According to ωB97M-V//ωB97X-D3(BJ), the gas-phase dissociation AsHMe → AsH + CH3 (remark: not checked against measurements) has a bond cleavage energy at 0 K of 2.52 eV.